First-principles data

## V$_{4}$MgO$_{10}$ (space group Amm2, No. 38), Cr-on-vanadium substitution (8-fold site), 25% Cr
LAK results
density of states within about 0.4 eV of the Fermi energy: 0.151 states/eV per atom
spin polarization near E$_{F}$: 93.96 %
net μ$_{spin}$ per cell: 3 Bohr magnetons
maximum site-projected spin moment: 1.333 Bohr magnetons

## AlCu$_{3}$Ca$_{4}$ (space group Pmm2, No. 25), neutral Ca vacancy (next to 7 Cu), 32-atom cell
HSE06 results
density of states within about 0.4 eV of the Fermi energy: 0.518 states/eV per atom

## ZnCu$_{3}$Ca$_{2}$Ge$_{4}$ (space group P$\bar{4}$m2, No. 115), neutral Ca vacancy, 30-atom cell
r2SCAN+D3(BJ) results
density of states within about 0.4 eV of the Fermi energy: 0.337 states/eV per atom

## YB (space group Cmcm), neutral H interstitial, 36-atom cell
PBEsol results
density of states within about 0.4 eV of the Fermi energy: 0.646 states/eV per atom

## TaSe3 (space group P21/m), Pt substituting for Ta (site 2 of 2), 1 in 8
rVV10 results
density of states within about 0.4 eV of the Fermi energy: 0.313 states/eV per atom

## ZrYP$_{2}$ (space group R$\bar{3}$m, No. 166), neutral interstitial Zr, 28-atom cell
r2SCAN results
density of states within about 0.4 eV of the Fermi energy: 0.370 states/eV per atom

## AlInPt$_{2}$Mg$_{4}$ (space group P$\bar{6}$m2, No. 187), Zn-on-In substitution, 1 in 4
HSE06 results
remark: doubtful
density of states within about 0.4 eV of the Fermi energy: 0.275 states/eV per atom

## HfTi2VSi8 (space group P1), neutral Ti vacancy (site 2 of 2), 36-atom cell
PBEsol results
density of states within about 0.4 eV of the Fermi energy: 0.350 states/eV per atom

## RhNiAuIn (space group F-43m), neutral Ni vacancy, 32-atom cell
HSEsol results
density of states within about 0.4 eV of the Fermi energy: 0.291 states/eV per atom

## Sc$_{3}$SiS$_{2}$ (space group Immm, No. 71)
LAK results
density of states within about 0.4 eV of the Fermi energy: 0.298 states/eV per atom

## GaBa$_{6}$Sb$_{2}$ (space group P31m, No. 157)
optPBE-vdW results
density of states within about 0.4 eV of the Fermi energy: 1.029 states/eV per atom

## CoYSi (space group P4/nmm, No. 129), Hf-on-Y substitution, 1 in 8
HSE06 results
density of states within about 0.4 eV of the Fermi energy: 0.356 states/eV per atom